Relaxed structures from a DFT study of a Si dangling bond (backed by two O and one Si) near the interface of SiO2 on Si0.75Ge0.25(110) strained to Si

They can include metastable forms and reference structures, such as a clean host or a free molecule. Learned potentials proposed many of the starting structures, and made any amorphous part.

A reaction's end (FGe24H7O74Si128), relaxed in r2SCAN:
234
Lattice="10.8886 0 0 0 11.5491 0 -0.1192 0.8476 31.2664" pbc="T T T"
Si 1.501 0.326 0.631
Si 7.937 2.159 0.634
Si 1.501 4.088 0.56
Si 7.971 6.079 0.627
Si 1.469 7.897 0.636
Si 2.859 6.029 0.682
Si 2.729 9.881 0.699
Si 6.629 0.218 0.848
Si 2.905 2.207 0.785
Si 6.689 4.135 0.832
Si 6.716 8.035 0.84
Si 8.074 9.94 0.805
Si 0.006 0.302 2.508
Si 9.496 2.2 2.456
Si 0.017 4.119 2.464
Si 9.498 6.025 2.46
Ge 0.018 7.951 2.556
Si 9.541 9.924 2.618
Si 4.03 6.046 2.712
Si 3.99 9.903 2.69
Si 5.35 0.245 2.781
Si 4.054 2.182 2.793
Ge 5.409 4.124 2.806
Ge 5.397 7.994 2.79
Si 1.242 0.27 4.542
Si 8.162 2.192 4.463
Si 1.288 4.158 4.491
Si 8.204 6.044 4.49
Si 6.788 0.287 4.614
Ge 2.617 2.199 4.646
Si 2.669 6.046 4.601
Si 1.3 7.943 4.6
Ge 2.647 9.9 4.631
Ge 8.187 9.902 4.599
Si 6.861 4.13 4.655
Si 6.826 7.945 4.668
Si 10.854 0.244 6.507
Ge 9.469 2.168 6.476
Ge -0.019 4.149 6.492
Si 4.082 6.042 6.502
Si 9.499 6.087 6.462
Si -0.023 7.979 6.543
Si 5.46 0.256 6.556
Ge 4.08 2.207 6.589
Si 5.472 4.144 6.551
Si 5.436 7.97 6.567
Si 4.083 9.897 6.558
Si 9.515 9.888 6.575
Ge 8.127 6.062 8.419
Ge 1.347 0.267 8.467
Si 6.793 0.264 8.485
Si 2.705 2.22 8.528
Si 8.127 2.188 8.463
Si 1.337 4.106 8.474
Si 6.777 4.102 8.488
Ge 2.72 6.049 8.47
Si 1.34 7.995 8.472
Si 6.752 8.005 8.52
Si 2.74 9.873 8.497
Si 8.149 9.897 8.492
Si 9.491 2.186 10.388
Si -0.01 4.085 10.401
Si 4.08 6.084 10.425
Ge 9.546 6.062 10.395
Si 0.021 8.018 10.429
Si 9.517 9.899 10.407
Si -0.031 11.819 10.433
Ge 5.409 11.814 10.441
Si 4.016 2.201 10.46
Ge 5.421 4.124 10.454
Si 5.432 7.986 10.474
Si 4.038 9.862 10.465
Si 8.135 2.191 12.317
Si 1.324 4.102 12.339
Ge 2.682 6.065 12.348
Si 2.684 2.187 12.389
Si 6.786 4.096 12.408
Ge 8.139 6.055 12.382
Si 1.312 8.019 12.406
Si 6.747 7.992 12.431
Si 2.713 9.898 12.416
Ge 8.166 9.898 12.378
Si 1.349 11.804 12.354
Si 6.779 11.832 12.398
Ge 9.526 2.217 14.246
Si 4.064 2.172 14.297
Si 5.429 4.076 14.326
Si 0.01 4.154 14.278
Ge 4.102 6.069 14.33
Si 9.534 6.066 14.306
Ge 0.02 11.78 14.341
Si 5.422 11.824 14.321
Si -0.019 7.98 14.358
Si 5.435 8.032 14.396
Si 4.037 9.917 14.389
Si 9.492 9.863 14.362
Si 1.457 4.099 16.13
Si 2.779 2.17 16.249
Ge 8.097 6.051 16.207
Si 8.091 9.91 16.247
Si 6.767 11.827 16.249
Ge 8.203 2.194 16.262
Si 6.747 4.095 16.26
Si 2.724 6.038 16.262
Si 1.36 11.849 16.327
Ge 1.3 7.975 16.383
Si 6.706 8.017 16.39
Si 2.715 9.921 16.378
Si 0.196 4.172 18.048
Si 9.537 5.938 18.07
Si 4.113 2.183 18.199
Si 9.662 2.319 18.171
Si 5.444 4.109 18.226
Si 4.037 5.992 18.197
Si 9.42 9.977 18.156
Si 5.465 11.811 18.205
Si 10.662 7.982 18.281
Si -0.022 11.817 18.255
Si 5.294 7.948 18.367
Si 4.021 9.988 18.374
H 3.199 2.163 19.38
O 8.636 2.743 19.394
O 1.112 4.242 19.437
O 8.604 5.491 19.36
O 8.501 10.147 19.515
O 6.385 4.096 19.589
O 3.102 5.988 19.555
O 0.877 11.615 19.624
O 6.415 11.767 19.555
O 6.093 7.668 19.803
O 3.17 10.328 19.761
Si 7.962 4.119 19.935
Si 1.905 5.297 20.382
Si 7.421 10.877 20.454
Si 0.305 7.922 20.566
Si 1.798 10.669 20.565
O 0.904 6.454 20.882
O 1.123 9.256 20.931
F 9.709 8.03 21.135
Si 6.119 8.199 21.325
O 6.656 9.724 21.293
O 8.246 4.124 21.502
O 8.098 11.893 21.515
O 2.492 4.531 21.667
O 4.641 8.243 22.01
O 1.964 11.45 21.967
O 6.992 7.22 22.299
O 3.08 2.12 22.566
O 4.95 3.988 22.57
Si 3.352 3.706 22.727
Si 7.695 0.827 23.003
O 6.604 2.01 22.987
Si 8.71 4.586 22.955
O 9.184 6.138 23.048
O 0.735 7.75 23.102
Si 2.089 0.99 23.151
O 9.963 3.705 23.446
H 0.311 6.967 23.464
Si 8.114 7.29 23.479
O 0.699 1.667 23.643
Si 6.077 3.404 23.594
Si 4.454 8.354 23.614
H 0.587 8.459 23.743
O 8.423 8.882 23.67
O 9.021 1.262 23.797
O 7.363 4.357 23.844
O 6.999 11.164 23.78
O 3.251 9.343 24.004
Si 10.205 2.282 24.179
O 4.103 6.884 24.215
O 2.931 4.066 24.261
O 5.832 8.916 24.278
Si 7.233 9.718 24.42
O 2.709 11.822 24.474
O 0.866 9.947 24.868
O 5.328 3.241 25.031
O 7.816 6.862 25.042
Si 2.452 10.313 25.008
Si 3.896 3.801 25.547
H 0.279 10.089 25.614
Si 3.602 6.692 25.746
O 10.13 2.532 25.787
O 1.998 6.9 25.87
O 7.623 9.964 25.974
O 10.281 7.138 26.111
O 9.051 4.877 26.319
O 4.035 5.233 26.298
Si 8.796 6.475 26.273
O 3.246 2.698 26.515
O 2.907 10.093 26.548
H 6.62 12.263 26.491
O 4.337 7.85 26.589
Si 9.459 3.443 26.948
Si 0.792 7.05 26.926
Si 6.776 10.904 27.007
O 5.351 10.223 27.238
Si 4.078 9.27 27.313
O 8.132 2.794 27.623
O 8.133 7.045 27.63
O 1.371 1.335 27.796
O 0.998 8.375 27.822
Si 2.644 2.315 27.949
O 0.837 5.833 27.968
O 10.477 3.611 28.199
O 7.495 10.93 28.454
O 9.879 12.056 28.555
O 2.169 3.672 28.703
O 9.691 9.46 28.703
O 3.732 1.516 28.847
Si 0.778 4.49 28.839
O 7.397 4.955 28.923
O 3.834 8.871 28.866
Si 7.459 3.356 28.989
Si 7.428 6.555 28.991
Si 0.368 9.206 29.044
Si 0.55 12.153 28.976
O 5.932 2.854 29.075
O 5.917 7.143 29.079
O 1.121 10.641 29.128
Si 8.945 10.844 29.104
Si 4.8 2.083 29.919
Si 4.764 7.978 29.858
O 8.313 2.906 30.305
O 8.32 6.993 30.285
O 0.671 1.357 30.403
O 0.53 4.842 30.398
O 0.506 8.507 30.491
O 3.791 6.961 30.663
O 8.881 10.92 30.71
O 5.513 0.918 30.782
H 3.557 10.754 30.828
O 3.998 3.071 30.919
O 5.514 8.998 30.861
H 5.597 5.027 30.98

A reaction's end (FGe24H7O74Si128), relaxed in r2SCAN:
234
Lattice="10.8886 0 0 0 11.5491 0 -0.1192 0.8476 31.2664" pbc="T T T"
Si 1.502 4.097 0.548
Si 1.488 0.322 0.619
Si 7.932 2.157 0.625
Si 7.969 6.074 0.63
Si 2.857 6.037 0.681
Si 1.46 7.899 0.653
Si 2.723 9.881 0.699
Si 6.629 0.212 0.845
Si 2.895 2.203 0.768
Si 6.684 4.132 0.832
Si 6.717 8.031 0.85
Si 8.074 9.934 0.813
Si 9.496 2.2 2.447
Si 0.006 0.302 2.506
Si 0.02 4.118 2.456
Si 9.499 6.023 2.46
Ge 0.017 7.95 2.572
Si 9.543 9.924 2.623
Si 4.031 6.046 2.71
Si 3.99 9.903 2.686
Si 5.348 0.246 2.775
Si 4.046 2.179 2.78
Ge 5.404 4.12 2.805
Ge 5.397 7.993 2.796
Si 1.245 0.269 4.537
Si 8.164 2.191 4.456
Si 1.29 4.156 4.485
Si 8.205 6.041 4.488
Si 6.789 0.287 4.608
Ge 2.619 2.197 4.64
Si 2.672 6.044 4.6
Si 1.304 7.941 4.607
Ge 2.65 9.899 4.629
Ge 8.188 9.902 4.601
Si 6.861 4.127 4.65
Si 6.829 7.944 4.669
Si 10.858 0.243 6.502
Ge 9.473 2.167 6.468
Ge -0.014 4.148 6.487
Si 5.478 4.142 6.548
Si 4.088 6.04 6.498
Si 9.504 6.085 6.459
Si -0.019 7.977 6.547
Si 5.465 0.255 6.551
Ge 4.085 2.206 6.581
Si 5.441 7.969 6.567
Si 4.09 9.896 6.553
Si 9.52 9.887 6.575
Ge 8.135 6.06 8.418
Ge 1.355 0.265 8.46
Si 6.802 0.263 8.478
Si 2.712 2.218 8.52
Si 8.136 2.187 8.456
Si 1.345 4.104 8.469
Si 6.786 4.1 8.482
Ge 2.727 6.048 8.465
Si 1.348 7.993 8.472
Si 6.761 8.003 8.519
Si 2.747 9.871 8.491
Si 8.157 9.895 8.492
Si 4.026 2.2 10.449
Si 9.503 2.185 10.38
Si 0.002 4.085 10.398
Ge 5.43 4.123 10.446
Si 4.091 6.084 10.417
Ge 9.559 6.061 10.393
Si 0.034 8.017 10.431
Si 9.528 9.896 10.407
Si -0.021 11.816 10.427
Ge 5.418 11.812 10.432
Si 5.444 7.985 10.473
Si 4.049 9.859 10.456
Si 8.144 2.189 12.304
Si 1.34 4.104 12.335
Ge 2.699 6.065 12.342
Si 1.364 11.801 12.344
Si 2.697 2.187 12.378
Si 6.801 4.097 12.396
Ge 8.153 6.055 12.38
Si 1.328 8.017 12.409
Si 6.757 7.988 12.433
Si 2.729 9.897 12.408
Ge 8.178 9.892 12.379
Si 6.793 11.828 12.384
Ge 9.546 2.22 14.222
Si 4.092 2.173 14.272
Si 5.454 4.077 14.317
Si 0.02 4.155 14.271
Ge 4.115 6.065 14.326
Si 9.544 6.068 14.309
Ge 0.027 11.777 14.325
Si 5.446 11.822 14.309
Si -0.004 7.978 14.362
Si 5.451 8.027 14.403
Si 4.058 9.913 14.377
Si 9.504 9.856 14.367
Si 1.458 4.078 16.125
Si 2.8 2.169 16.21
Ge 8.256 2.205 16.249
Si 6.78 4.093 16.248
Si 2.716 6.016 16.242
Ge 8.107 6.066 16.214
Si 6.823 11.846 16.215
Si 8.103 9.899 16.257
Si 1.39 11.85 16.289
Ge 1.31 7.971 16.395
Si 6.703 8.019 16.416
Si 2.724 9.922 16.353
Si 0.207 4.156 18.054
Si 9.546 5.898 18.074
Si 5.511 11.847 18.141
Si 4.123 2.186 18.154
Si 9.702 2.276 18.178
Si 5.468 4.093 18.2
Si 4.033 5.959 18.16
Si 9.44 10.001 18.161
Si 0.041 11.79 18.22
Si 10.649 7.97 18.296
Si 4.07 10.044 18.307
Si 5.213 7.949 18.352
H 3.214 2.154 19.34
O 8.662 5.323 19.337
O 8.652 2.613 19.41
O 1.056 4.29 19.482
O 3.121 5.927 19.533
O 8.601 10.35 19.537
O 6.4 11.801 19.529
O 6.402 4.012 19.565
O 0.906 11.523 19.603
O 3.335 10.532 19.721
Si 7.975 3.995 19.934
O 5.77 7.617 19.868
F 8.248 7.783 19.998
Si 1.93 5.294 20.406
Si 7.407 10.932 20.44
Si 0.517 7.982 20.515
Si 1.948 10.71 20.538
H 8.914 8.045 20.658
O 1.514 9.189 20.878
O 1.044 6.526 20.978
O 6.663 9.715 21.208
Si 6.035 8.224 21.329
O 8.221 4.027 21.51
O 10.081 8.299 21.476
O 8.028 11.926 21.552
O 2.494 4.49 21.672
H 10.096 9.095 22.019
O 1.975 11.476 21.953
O 4.588 8.373 22.067
O 6.867 7.242 22.348
O 3.1 2.106 22.631
O 4.938 4 22.606
Si 3.346 3.698 22.761
Si 8.684 4.571 22.939
Si 7.653 0.841 23.049
O 9.095 6.141 22.97
O 6.538 1.997 23.07
Si 2.071 0.988 23.172
O 9.951 3.729 23.46
Si 8.033 7.258 23.485
O 0.672 1.682 23.606
Si 6.051 3.418 23.642
Si 4.422 8.387 23.669
O 8.379 8.855 23.675
O 8.991 1.293 23.809
O 6.997 11.149 23.813
O 7.352 4.354 23.854
O 3.171 9.303 24.076
Si 10.192 2.298 24.181
O 4.099 6.891 24.233
O 2.906 4.082 24.283
O 5.794 8.939 24.346
Si 7.212 9.708 24.46
O 2.631 11.794 24.499
O 0.738 10.09 24.883
Si 2.338 10.295 25.042
O 5.307 3.296 25.084
O 7.798 6.836 25.053
H 0.298 9.279 25.147
Si 3.856 3.824 25.581
O 10.137 2.543 25.79
Si 3.574 6.717 25.76
O 1.967 6.964 25.844
O 7.61 9.936 26.011
O 10.266 7.179 26.124
O 9.079 4.89 26.339
O 3.963 5.256 26.337
Si 8.793 6.48 26.283
O 3.215 2.701 26.53
H 6.669 12.263 26.518
O 4.311 7.865 26.612
O 2.821 10.067 26.578
Si 0.78 7.033 26.933
Si 9.461 3.442 26.955
Si 6.759 10.895 27.025
O 5.294 10.277 27.192
Si 4.04 9.296 27.316
O 8.117 2.804 27.609
O 8.122 7.045 27.635
O 1.353 1.31 27.802
O 0.851 5.755 27.889
O 0.992 8.306 27.894
Si 2.626 2.285 27.962
O 10.46 3.581 28.226
O 7.454 10.879 28.486
O 9.846 12.03 28.554
O 2.155 3.631 28.741
O 9.667 9.427 28.716
O 3.726 1.488 28.847
Si 0.772 4.464 28.837
O 7.365 4.956 28.917
O 3.842 8.909 28.878
Si 7.442 3.356 28.978
Si 7.413 6.555 28.993
Si 0.518 12.127 28.971
O 5.92 2.838 29.061
O 5.91 7.158 29.081
Si 0.341 9.182 29.069
O 1.092 10.618 29.14
Si 8.921 10.813 29.109
Si 4.796 2.065 29.913
Si 4.76 7.997 29.862
O 8.299 2.911 30.294
O 8.312 6.981 30.287
O 0.642 1.336 30.399
O 0.531 4.878 30.382
O 0.468 8.509 30.53
O 3.781 6.978 30.657
O 8.876 10.903 30.716
O 5.517 0.906 30.778
H 3.549 10.749 30.826
O 3.999 3.056 30.913
O 5.513 9.003 30.875
H 5.59 5.03 30.982

A reaction's end (FGe24H7O74Si128), relaxed in r2SCAN:
234
Lattice="10.8886 0 0 0 11.5491 0 -0.1192 0.8476 31.2664" pbc="T T T"
Si 1.492 0.323 0.618
Si 7.931 2.157 0.638
Si 1.504 4.093 0.551
Si 7.963 6.075 0.632
Si 1.461 7.9 0.646
Si 2.856 6.036 0.681
Si 2.724 9.881 0.701
Si 2.899 2.202 0.774
Si 6.681 4.131 0.837
Si 6.711 8.034 0.839
Si 8.076 9.933 0.803
Si 6.631 0.21 0.852
Si 0.004 0.301 2.503
Si 9.495 2.2 2.456
Si 0.017 4.118 2.457
Si 9.495 6.023 2.461
Ge 0.015 7.95 2.565
Si 9.539 9.923 2.618
Si 4.028 6.047 2.71
Si 3.987 9.904 2.689
Si 5.348 0.245 2.781
Si 4.047 2.179 2.787
Ge 5.401 4.122 2.809
Ge 5.395 7.994 2.79
Si 1.239 0.269 4.538
Si 8.161 2.192 4.463
Si 1.286 4.158 4.487
Si 8.201 6.043 4.489
Si 6.786 0.287 4.614
Ge 2.614 2.197 4.643
Si 2.668 6.046 4.601
Si 1.299 7.942 4.604
Ge 2.644 9.9 4.631
Ge 8.185 9.902 4.598
Si 6.857 4.128 4.655
Si 6.825 7.945 4.666
Si 10.852 0.244 6.504
Ge 9.468 2.168 6.475
Ge -0.019 4.149 6.49
Si 4.082 6.042 6.5
Si 9.498 6.087 6.46
Si -0.024 7.978 6.544
Si 5.458 0.256 6.555
Ge 4.078 2.207 6.586
Si 5.471 4.143 6.551
Si 5.435 7.97 6.565
Si 4.083 9.897 6.557
Si 9.514 9.888 6.574
Ge 8.126 6.061 8.417
Ge 1.348 0.267 8.464
Si 6.793 0.265 8.484
Si 2.704 2.22 8.526
Si 8.128 2.189 8.462
Si 1.337 4.106 8.472
Si 6.778 4.101 8.487
Ge 2.72 6.049 8.469
Si 1.341 7.995 8.47
Si 6.752 8.005 8.518
Si 2.74 9.873 8.495
Si 8.148 9.897 8.491
Si 9.493 2.187 10.387
Si -0.008 4.086 10.4
Si 4.082 6.085 10.424
Ge 9.547 6.062 10.392
Si 0.022 8.019 10.425
Si 9.518 9.899 10.405
Si -0.03 11.819 10.431
Ge 5.41 11.815 10.439
Si 4.017 2.202 10.459
Ge 5.422 4.124 10.453
Si 5.434 7.987 10.473
Si 4.04 9.863 10.463
Si 8.139 2.192 12.316
Si 1.327 4.103 12.339
Ge 2.685 6.065 12.347
Si 2.685 2.188 12.387
Si 6.788 4.096 12.406
Ge 8.141 6.055 12.379
Si 1.316 8.02 12.399
Si 6.75 7.993 12.43
Si 2.716 9.9 12.413
Ge 8.168 9.899 12.377
Si 1.352 11.805 12.351
Si 6.782 11.835 12.395
Ge 9.532 2.218 14.244
Si 4.064 2.174 14.296
Si 5.433 4.075 14.326
Si 0.016 4.155 14.281
Ge 4.106 6.069 14.329
Si 9.538 6.066 14.301
Si -0.018 7.982 14.346
Ge 0.025 11.782 14.34
Si 5.426 11.828 14.317
Si 5.436 8.034 14.393
Si 4.041 9.921 14.386
Si 9.495 9.866 14.362
Si 1.463 4.1 16.136
Ge 8.093 6.053 16.196
Si 8.088 9.913 16.245
Si 6.771 11.834 16.243
Si 2.786 2.171 16.252
Ge 8.215 2.196 16.262
Si 6.754 4.091 16.259
Si 2.734 6.036 16.264
Si 1.363 11.851 16.328
Ge 1.316 7.978 16.357
Si 6.705 8.02 16.389
Si 2.722 9.927 16.377
Si 0.201 4.181 18.054
Si 9.532 5.934 18.055
Si 4.123 2.184 18.203
Si 9.671 2.323 18.176
Si 5.458 4.108 18.227
Si 4.05 5.987 18.197
Si 10.651 7.987 18.224
Si 9.412 9.989 18.155
Si 5.475 11.811 18.201
Si -0.017 11.818 18.257
Si 5.298 7.948 18.369
Si 4.03 9.992 18.372
H 3.207 2.167 19.383
O 8.641 2.75 19.395
O 8.61 5.5 19.356
O 1.092 4.28 19.457
O 8.512 10.135 19.529
O 6.429 11.757 19.546
O 6.394 4.103 19.594
O 3.132 5.963 19.566
O 0.879 11.597 19.623
O 6.096 7.666 19.805
O 3.189 10.348 19.76
Si 7.973 4.127 19.939
Si 1.92 5.31 20.399
Si 0.343 7.94 20.468
Si 7.425 10.871 20.46
Si 1.816 10.673 20.57
O 0.97 6.514 20.904
O 1.169 9.238 20.926
F 9.805 8.034 21.173
Si 6.113 8.195 21.33
O 6.654 9.72 21.296
O 8.275 4.138 21.501
O 8.093 11.894 21.519
O 2.478 4.532 21.69
O 4.633 8.236 22.007
O 1.966 11.458 21.965
O 6.98 7.211 22.306
O 3.084 2.116 22.591
O 4.941 3.994 22.575
Si 3.346 3.702 22.744
Si 7.693 0.838 23.006
O 6.599 2.02 22.984
Si 8.717 4.596 22.963
O 9.18 6.16 23.053
Si 2.085 0.982 23.17
H -0.037 7.047 23.308
O 0.648 7.718 23.438
O 9.97 3.728 23.469
Si 8.086 7.293 23.501
O 0.699 1.685 23.634
Si 6.073 3.413 23.594
Si 4.449 8.36 23.614
O 8.406 8.881 23.674
O 9.017 1.292 23.787
O 7.357 4.374 23.831
O 7.003 11.175 23.789
H 1.307 7.278 23.988
O 3.222 9.311 23.994
Si 10.209 2.29 24.188
O 4.104 6.883 24.22
O 2.93 4.076 24.277
O 5.825 8.926 24.267
H 0.526 9.223 24.327
Si 7.226 9.729 24.429
O 2.692 11.802 24.484
O 0.8 9.998 24.864
O 5.331 3.257 25.036
Si 2.376 10.283 24.985
O 7.812 6.856 25.059
Si 3.897 3.805 25.563
O 10.134 2.534 25.795
Si 3.627 6.704 25.763
O 2.011 6.932 25.852
O 7.587 9.95 25.987
O 10.285 7.11 26.146
O 9.032 4.866 26.327
O 4.036 5.24 26.314
Si 8.795 6.466 26.292
H 6.653 0.728 26.509
O 3.253 2.701 26.529
O 2.868 10.057 26.522
O 4.362 7.862 26.596
Si 0.805 7.041 26.936
Si 9.459 3.437 26.957
Si 6.762 10.91 27.016
O 5.309 10.278 27.225
Si 4.059 9.292 27.3
O 8.133 2.785 27.633
O 8.124 7.039 27.641
O 1.371 1.317 27.791
O 0.912 5.777 27.915
O 1.018 8.321 27.881
Si 2.647 2.287 27.955
O 10.475 3.611 28.208
O 7.479 10.901 28.466
O 9.867 12.041 28.554
O 2.173 3.63 28.735
O 9.685 9.437 28.711
O 3.738 1.486 28.847
Si 0.796 4.472 28.834
O 7.379 4.948 28.927
O 3.836 8.886 28.857
Si 7.455 3.349 28.994
Si 7.416 6.548 28.998
Si 0.541 12.133 28.963
O 5.931 2.836 29.077
O 5.909 7.142 29.084
Si 0.361 9.193 29.053
O 1.115 10.626 29.133
Si 8.939 10.823 29.099
Si 4.801 2.062 29.92
Si 4.757 7.989 29.852
O 8.311 2.909 30.312
O 8.312 6.981 30.292
O 0.664 1.343 30.392
O 0.54 4.864 30.384
O 0.483 8.515 30.515
O 3.78 6.976 30.658
O 8.878 10.909 30.708
O 5.516 0.902 30.787
H 3.553 10.747 30.83
O 4.001 3.053 30.919
O 5.51 9.002 30.861
H 5.587 5.026 30.987

A reaction's end (FGe24H7O74Si128), relaxed in r2SCAN:
234
Lattice="10.8886 0 0 0 11.5491 0 -0.1192 0.8476 31.2664" pbc="T T T"
Si 1.492 4.095 0.548
Si 1.492 0.318 0.622
Si 7.928 2.149 0.637
Si 7.964 6.069 0.637
Si 1.456 7.897 0.636
Si 2.847 6.029 0.696
Si 2.724 9.877 0.696
Si 6.62 0.208 0.849
Si 2.888 2.205 0.774
Si 6.682 4.125 0.838
Si 6.716 8.028 0.85
Si 8.072 9.934 0.815
Si 0.006 0.295 2.505
Si 9.496 2.192 2.452
Si 0.015 4.111 2.456
Si 9.499 6.018 2.46
Ge 0.016 7.947 2.559
Si 9.54 9.919 2.625
Si 4.028 6.044 2.717
Si 3.989 9.897 2.684
Si 5.344 0.242 2.779
Si 4.044 2.177 2.783
Ge 5.4 4.117 2.807
Ge 5.397 7.99 2.797
Si 1.246 0.262 4.536
Si 8.165 2.185 4.457
Si 1.291 4.151 4.483
Si 8.207 6.036 4.487
Si 6.79 0.281 4.607
Ge 2.618 2.191 4.642
Si 6.864 4.121 4.647
Si 2.671 6.04 4.603
Si 1.304 7.937 4.597
Ge 2.65 9.893 4.627
Ge 8.189 9.896 4.603
Si 6.832 7.938 4.669
Si 5.468 0.249 6.549
Si 10.862 0.236 6.5
Ge 9.478 2.161 6.466
Ge -0.011 4.142 6.485
Si 5.482 4.136 6.543
Si 4.093 6.034 6.495
Si 9.507 6.079 6.456
Si -0.017 7.971 6.536
Si 4.095 9.889 6.548
Ge 4.089 2.199 6.579
Si 5.446 7.962 6.567
Si 9.523 9.882 6.574
Ge 8.14 6.053 8.415
Ge 1.364 0.257 8.454
Si 6.807 0.256 8.474
Si 2.719 2.211 8.518
Si 8.142 2.18 8.453
Si 1.353 4.098 8.464
Si 6.792 4.093 8.474
Ge 2.734 6.041 8.461
Si 1.356 7.986 8.455
Si 6.766 7.996 8.518
Si 2.756 9.864 8.485
Si 8.161 9.889 8.492
Si 4.034 2.192 10.447
Si 9.517 2.177 10.371
Si 0.011 4.078 10.392
Ge 5.439 4.116 10.437
Si 4.099 6.076 10.412
Ge 9.569 6.054 10.386
Si 0.042 8.01 10.408
Si 4.059 9.852 10.45
Si 9.538 9.889 10.402
Si -0.01 11.808 10.42
Ge 5.426 11.805 10.428
Si 5.454 7.977 10.474
Si 8.163 2.18 12.294
Si 1.344 4.094 12.332
Ge 2.705 6.056 12.333
Si 1.372 11.792 12.337
Si 2.704 2.178 12.375
Si 6.821 4.087 12.376
Ge 8.169 6.047 12.377
Si 1.336 8.011 12.379
Si 6.775 7.982 12.432
Si 2.738 9.889 12.398
Ge 8.195 9.886 12.379
Si 6.812 11.822 12.372
Ge 9.55 2.201 14.225
Si 4.11 2.164 14.262
Si 0.028 4.139 14.272
Si 5.471 4.066 14.286
Ge 4.146 6.056 14.299
Si 9.556 6.059 14.311
Si 0.005 7.973 14.324
Ge 0.045 11.77 14.324
Si 5.464 11.815 14.291
Si 5.471 8.024 14.403
Si 4.081 9.911 14.357
Si 9.512 9.853 14.376
Si 1.495 4.067 16.107
Si 2.845 2.164 16.217
Ge 8.237 2.174 16.244
Si 6.794 4.077 16.212
Si 2.756 6.002 16.211
Ge 8.102 6.058 16.209
Si 6.789 11.813 16.23
Ge 1.385 7.97 16.295
Si 2.761 9.931 16.334
Si 8.108 9.892 16.274
Si 1.421 11.856 16.282
Si 6.705 8.012 16.432
Si 0.222 4.163 18.011
Si 9.588 5.921 18.025
Si 9.711 2.294 18.141
Si 4.061 5.931 18.137
Si 10.736 7.979 18.141
Si 9.492 10.009 18.147
Si 4.161 2.183 18.18
Si 5.515 4.092 18.171
Si 0.056 11.825 18.199
Si 5.485 11.793 18.184
Si 5.21 7.929 18.379
Si 4.013 9.991 18.357
F 8.108 7.889 19.289
H 3.231 2.194 19.351
O 8.702 2.662 19.402
O 8.802 5.386 19.388
O 6.487 4.102 19.512
O 1.03 4.306 19.463
O 3.169 5.838 19.518
O 6.465 11.736 19.507
O 8.734 10.37 19.574
O 0.907 11.631 19.605
O 3.163 10.314 19.755
Si 8.049 4.056 19.915
O 5.7 7.597 19.926
H 8.72 7.878 20.063
Si 1.939 5.283 20.381
Si 0.409 7.922 20.384
Si 7.489 10.905 20.437
Si 1.799 10.68 20.564
O 1.12 6.569 20.931
O 1.096 9.268 20.944
O 9.781 7.855 21.07
O 6.744 9.67 21.178
Si 5.998 8.248 21.358
O 8.249 4.071 21.5
H 9.659 7.064 21.634
O 8.04 11.931 21.554
O 2.442 4.475 21.672
O 1.936 11.44 21.981
O 4.58 8.469 22.115
O 6.847 7.25 22.351
O 3.065 2.09 22.62
O 4.898 3.992 22.578
Si 3.308 3.684 22.75
Si 8.661 4.587 22.949
Si 7.638 0.851 23.038
O 6.529 2.014 23.034
O 9.064 6.182 22.984
Si 2.034 0.981 23.175
O 9.923 3.758 23.494
Si 7.966 7.282 23.536
O 0.632 1.687 23.592
Si 6.02 3.424 23.613
Si 4.404 8.433 23.716
O 8.344 8.858 23.73
O 8.956 1.317 23.826
O 7.308 4.384 23.821
O 6.965 11.162 23.796
O 3.148 9.34 24.12
Si 10.167 2.311 24.194
O 4.083 6.922 24.234
O 2.882 4.07 24.274
H 0.297 9.658 24.337
O 5.78 8.96 24.404
Si 7.193 9.746 24.494
O 2.579 11.812 24.522
O 5.289 3.296 25.058
O 7.738 6.801 25.075
O 0.744 9.952 25.132
Si 2.322 10.317 25.106
Si 3.842 3.824 25.569
O 10.133 2.541 25.802
Si 3.535 6.72 25.754
O 1.93 6.937 25.812
O 7.604 10.013 26.031
O 10.218 7.14 26.11
O 9.019 4.862 26.341
O 3.953 5.26 26.314
Si 8.755 6.456 26.298
O 3.219 2.701 26.527
H 6.551 0.733 26.567
O 4.245 7.871 26.623
O 2.846 10.141 26.63
Si 0.742 7.054 26.898
Si 9.446 3.432 26.97
Si 6.73 10.92 27.072
O 5.315 10.211 27.277
Si 4.016 9.291 27.361
O 8.115 2.776 27.629
O 8.094 7.04 27.644
O 1.35 1.324 27.799
O 0.826 5.783 27.88
O 0.972 8.32 27.864
Si 2.62 2.302 27.96
O 10.451 3.599 28.229
O 7.456 10.935 28.514
O 9.852 12.047 28.563
O 2.15 3.657 28.72
O 9.655 9.443 28.723
Si 0.766 4.492 28.825
O 3.714 1.502 28.851
O 7.369 4.942 28.924
O 3.801 8.876 28.912
Si 7.44 3.343 28.992
Si 7.396 6.542 29.005
Si 0.335 9.189 29.048
Si 0.526 12.133 28.97
O 5.915 2.836 29.072
O 5.889 7.135 29.09
O 1.092 10.622 29.13
Si 8.926 10.835 29.122
Si 4.785 2.07 29.921
Si 4.746 7.974 29.88
O 8.297 2.9 30.307
O 8.299 6.976 30.292
O 0.658 1.34 30.399
O 0.532 4.891 30.376
O 0.475 8.507 30.507
O 3.786 6.948 30.684
O 8.889 10.917 30.731
O 5.5 0.908 30.787
H 3.551 10.749 30.825
O 3.99 3.065 30.917
O 5.509 8.99 30.877
H 5.594 5.02 30.983
